| crystal | space group | method | result |
|---|---|---|---|
| Br2 Li2 O2 | C2/m, monoclinic | r²SCAN+rVV10 | smallest oxygen–oxygen separation d_min 1.21 Å; NN Li–Br separation 2.61 Å |
| La2 Li1 O6 Pd1 | P21/c, monoclinic | r2SCAN | NN Pd–O separation 1.97 Å; NN Li–O separation 2.03 Å; NN La–O separation 2.42 Å |
| C1 S3 Se4 Y8 | R-3m, rhombohedral | r2SCAN | NN Y–C separation 2.53 Å; NN Y–S separation 2.72 Å; NN Y–Se separation 2.88 Å |
| Au1 In1 Ir1 Mg1 | P4mm, tetragonal | r2SCAN | NN Mg–Ir separation 2.72 Å; NN Ir–In separation 2.76 Å; NN Mg–Au separation 2.83 Å |
| Bi2 O1 Sr3 | Pbam, orthorhombic | r²SCAN+rVV10 | NN Sr–O separation 2.36 Å; smallest bismuth–bismuth separation d_min 3.02 Å |
| Cu1 S3 Sn1 Y1 | Pnma, orthorhombic | r2SCAN | NN Cu–S separation 2.28 Å; NN Y–S separation 2.68 Å; NN Sn–S separation 2.72 Å |
| Co1 Te1 Y4 | Pnma, orthorhombic | r2SCAN | NN Y–Co separation 2.83 Å; NN Y–Te separation 3.17 Å |
| Cu3 Ir1 Ni4 | P2/c, monoclinic | r2SCAN | NN Ni–Cu separation 2.47 Å; NN Ni–Ir separation 2.50 Å |
| Ba1 Cr1 F1 Se2 | P21/m, monoclinic | r2SCAN | NN Cr–F separation 1.97 Å; NN Cr–Se separation 2.51 Å; NN Ba–F separation 2.54 Å |
| Ra2CdAs2 | Cmc21 | r²SCAN+rVV10 | NN Cd–As separation 2.77 Å; NN Ra–As separation 3.27 Å |
| Ba1 Li1 O8 Ru2 | C2/m, monoclinic | r2SCAN | NN Ru–O separation 1.71 Å; NN Li–O separation 2.02 Å; NN Ba–O separation 2.70 Å |
| K1 O8 | P1, triclinic | r²SCAN+rVV10 | smallest oxygen–oxygen separation d_min 1.21 Å; NN K–O separation 2.73 Å |
| Na2Zn(CO3)2 | R-3 | r2SCAN | NN C–O separation 1.29 Å; NN Zn–O separation 2.10 Å; NN Na–O separation 2.30 Å |
| Cu1 Ir1 La1 | Imma, orthorhombic | r2SCAN | smallest copper–copper separation d_min 2.51 Å; NN Ir–Cu separation 2.71 Å; NN La–Ir separation 3.04 Å |
| TlNiP3O9 | R3 | r²SCAN+U | NN P–O separation 1.49 Å; NN Ni–O separation 2.06 Å; NN Tl–O separation 2.82 Å |
| F7 Li3 Pb1 | Cm, monoclinic | r2SCAN | NN Li–F separation 1.88 Å; NN Pb–F separation 2.07 Å |